DFT results

Crystal & Case & Functional & Remark & Result \\
\hline
breakdown of CCCC already adsorbed on rhodium (111) into CCC* and adsorbed C & - & harmonic transition-state theory on r²SCAN+rVV10//rev-vdW-DF2 & the same calculation in rev-vdW-DF2 missed its lab check on barriers; the slab's lower magnetic state isn't used & decadic logarithm of the forward rate coefficient in s⁻¹ at 200 °C 0.3; decadic logarithm of the forward rate coefficient in s⁻¹ at 300 °C 2.4; decadic logarithm of the forward rate coefficient in s⁻¹ at 400 °C 4.0; log10 of the reverse reaction rate per site in s⁻¹ at unit coverages and 300 °C -1.4 \\
reaction Ti(N(CH3)2)(Cp)* → Ti(Cp)* + N(CH3)2* on N/Ti-terminated TiN(100) & - & harmonic transition-state theory on RPBE//rev-vdW-DF2 & the saddle has no imaginary mode on a rigid slab & decadic logarithm of the forward rate coefficient in s⁻¹ at 200 °C -2.3; decadic logarithm of the forward rate coefficient in s⁻¹ at 300 °C 0.5; decadic logarithm of the forward rate coefficient in s⁻¹ at 400 °C 2.4; log10 of the reverse reaction rate per site in s⁻¹ at unit coverages and 300 °C 6.7 \\
H transfer to the surface, BHOC(CH$_3$)(CHC(CH$_3$)(O))* → BOC(CH$_3$)(CHC(CH$_3$)(O))* + H*, on Mo(321) & - & harmonic transition-state theory on optB88-vdW//rev-vdW-DF2 & the same calculation in rev-vdW-DF2 missed its lab check on barriers & decadic logarithm of the forward rate coefficient in s⁻¹ at 200 °C 11.5; decadic logarithm of the forward rate coefficient in s⁻¹ at 300 °C 11.9; decadic logarithm of the forward rate coefficient in s⁻¹ at 400 °C 12.1; log10 of the reverse reaction rate per site in s⁻¹ at unit coverages and 300 °C 9.4 \\
Cp(ads) → cyclo[CCHCHCHCH](ads) + H(ads) on the Al-terminated (110) surface of Al$_3$Ti & - & harmonic transition-state theory on r²SCAN+rVV10//rev-vdW-DF2 & the same calculation in rev-vdW-DF2 missed its lab check on barriers & decadic logarithm of the forward rate coefficient in s⁻¹ at 200 °C 3.8; decadic logarithm of the forward rate coefficient in s⁻¹ at 300 °C 5.3; decadic logarithm of the forward rate coefficient in s⁻¹ at 400 °C 6.4; log10 of the reverse reaction rate per site in s⁻¹ at unit coverages and 300 °C 9.0 \\
the reaction Mo(CH3C(CH2)(CH3)N)((CH3)3CN)(N(CH3)2)2* → Mo((CH3)3CN)(N(CH3)2)2* + CH3C(CH2)(CH3)N* on Si-terminated tetragonal MoSi2(112) & - & harmonic transition-state theory on optB88-vdW//rev-vdW-DF2 & the same calculation in rev-vdW-DF2 missed its lab check on barriers; the barrier may be far too high, as the path may not begin at the reactant's lowest pose & decadic logarithm of the forward rate coefficient in s⁻¹ at 200 °C -3.8; decadic logarithm of the forward rate coefficient in s⁻¹ at 300 °C -1.0; decadic logarithm of the forward rate coefficient in s⁻¹ at 400 °C 0.9 \\
surface reaction WCl$_6$(ads) + SiH$_3$(ads) → WCl$_5$(ads) + SiH$_3$Cl(ads) on W(110) & - & harmonic transition-state theory on rev-vdW-DF2 & this method missed its lab check on barriers; close to its periodic image, so may depend on the cell's size; only an estimate, as no saddle converged; further bonds break past the saddle & log10 of the forward rate constant in s⁻¹ at 200 °C, per site at unit coverages 8.4; log10 of the forward rate constant in s⁻¹ at 300 °C, per site at unit coverages 9.1; log10 of the forward rate constant in s⁻¹ at 400 °C, per site at unit coverages 9.7; log10 of the reverse reaction rate per site in s⁻¹ at unit coverages and 300 °C -18.0 \\
Ru(CH$_2$CHCHCH)(ads) → Ru(ads) + CH$_2$CHCHCH(ads) on Ru(10$\bar{1}$1) & - & harmonic transition-state theory on r²SCAN+rVV10//rev-vdW-DF2 & the same calculation in rev-vdW-DF2 missed its lab check on barriers; the barrier may be too low, as DFT didn't follow the whole path & decadic logarithm of the forward rate coefficient in s⁻¹ at 200 °C 4.7; decadic logarithm of the forward rate coefficient in s⁻¹ at 300 °C 6.1; decadic logarithm of the forward rate coefficient in s⁻¹ at 400 °C 7.1; log10 of the reverse reaction rate per site in s⁻¹ at unit coverages and 300 °C 4.9 \\
the reaction SiH2Cl2* → SiHCl2* + H* on Si-terminated C54-TiSi2(111) precovered with 8.8 Si per nm² & 1.36 nm² cell & harmonic transition-state theory on optB88-vdW//rev-vdW-DF2 & the same calculation in rev-vdW-DF2 missed its lab check on clean surfaces' barriers & decadic logarithm of the forward rate coefficient in s⁻¹ at 200 °C 2.5; decadic logarithm of the forward rate coefficient in s⁻¹ at 300 °C 4.2; decadic logarithm of the forward rate coefficient in s⁻¹ at 400 °C 5.4; log10 of the reverse reaction rate per site in s⁻¹ at unit coverages and 300 °C 0.6; log10 of the reactive sticking probability at 300 °C -7.8 \\
the reaction cyclo[C(CH2CH3)CH2CH2CH2CH]* → cyclo[C(CH2CH3)CH2CH2CHCH]* + H* on Si-terminated IrSi(011) (axes b < a < c) & - & harmonic transition-state theory on RPBE//rev-vdW-DF2 & the reactant is unbound in this method, so this means little & decadic logarithm of the forward rate coefficient in s⁻¹ at 200 °C 6.3; decadic logarithm of the forward rate coefficient in s⁻¹ at 300 °C 7.6; decadic logarithm of the forward rate coefficient in s⁻¹ at 400 °C 8.5 \\
the reaction cyclo[CH(O)CHCH2CHCHCH]* + O* → cyclo[CH(O)CHCHCHCHCH]* + OH* on Ir(111) & - & harmonic transition-state theory on r²SCAN+rVV10//rev-vdW-DF2 & the same calculation in rev-vdW-DF2 missed its lab check on barriers & log10 of the forward rate constant in s⁻¹ at 200 °C, per site at unit coverages -3.0; log10 of the forward rate constant in s⁻¹ at 300 °C, per site at unit coverages -0.1; log10 of the forward rate constant in s⁻¹ at 400 °C, per site at unit coverages 2.0; log10 of the reverse reaction rate per site in s⁻¹ at unit coverages and 300 °C -1.2 \\
the reaction Ru(tmm)(CO)3* → Ru(CH2C(CH)CH2)(CO)3* + H* on Al-terminated RuAl(100) & tmm: trimethylenemethane & harmonic transition-state theory on r²SCAN+rVV10//rev-vdW-DF2 & the same calculation in rev-vdW-DF2 missed its lab check on barriers & decadic logarithm of the forward rate coefficient in s⁻¹ at 200 °C 0.5; decadic logarithm of the forward rate coefficient in s⁻¹ at 300 °C 2.6; decadic logarithm of the forward rate coefficient in s⁻¹ at 400 °C 4.2; log10 of the reverse reaction rate per site in s⁻¹ at unit coverages and 300 °C -8.1; log10 of the reactive sticking probability at 300 °C -2.0 \\
Ta(NH$_3$)I$_5$* → Ta(NH$_3$)I$_4$* + I* on the N-terminated ε-TaN(10$\bar{1}$1) surface & - & harmonic transition-state theory on RPBE//rev-vdW-DF2 & - & decadic logarithm of the forward rate coefficient in s⁻¹ at 200 °C 12.3; decadic logarithm of the forward rate coefficient in s⁻¹ at 300 °C 12.3; decadic logarithm of the forward rate coefficient in s⁻¹ at 400 °C 12.3; log10 of the reverse reaction rate per site in s⁻¹ at unit coverages and 300 °C -13.1 \\